DFT results

compound, space group, system, expt., theory, remark, electron affinity χ [eV]
ordered In₀.₅Ga₀.₅As, "P3m1, #156", "(112̄0) facet, 4.2 Å film", -, DFT-LDA, -, 3.81
Ag₂O, -, "(111)-oriented film, about 8 Å thick, with Se for the outermost O", -, HSE06@PBE, -, 4.14
beta-PtI₂, "P2₁/c, #14", "(010) facet, 17.0 Å film", -, GGA-PBE, -, 4.97
beta-GaS, P63/mmc, "sheet, 2 layers", -, r2SCAN+D3(BJ), -, 3.81
ordered AlP₀.₆Sb₀.₄, "R3m, #160", "(112̄0) facet, 8.2 Å film", -, optB88-vdW, -, 4.18
OsSbSe, "P2₁/c, #14", "(100) facet, 11.7 Å film", -, HSE, -, 4.61
ordered Sb₂Se₁.₅Te₁.₅, "Pm, #6", "two-dimensional (2D) nanosheet, 2 layers", -, PBE+D3(BJ), doubtful, 4.81
Mg2PCl, P-6m2, "(11-20) surface, 9.0 Å film", -, r²SCAN, -, 2.85
Ta₂O₅, "Pmmn, #59", "(010) facet, 19.5 Å film", Ta2O5 (phase not stated): electron affinity 3.3 eV, vdW-DF-C09, -, 4.74
NaLiAl₂Se₄, "C222₁, #20", "(010) facet, 9.6 Å film", -, GGA-PBEsol, -, 3.47
MgGeN₂, "P3m1, #156", "(112̄0) facet, 4.9 Å film", -, GGA-PBE, -, 4.43
ordered GaTe₀.₅Se₀.₅, "P3̄m1, #164", "two-dimensional (2D) nanosheet, 1 layer", -, vdW-DF-cx, doubtful, 4.14
alpha-quartz GeO₂, -, "(0001) facet, 9.6 Å film", -, PW91, -, 4.99
ZnSn3O4, I4mm, "sheet, 2 layers", -, r2SCAN+D3(BJ), doubtful, 3.67
chalcopyrite CuInS2, I-42d, "(110) surface, 3.9 Å film", "CuInS2 (chalcopyrite, I-42d): electron affinity 4.04 eV", GGA-PBE, -, 4.05
Zn₂SiO₄, "Pbam, #55", "(010) facet, 14.1 Å film", -, GGA-PBE, -, 3.71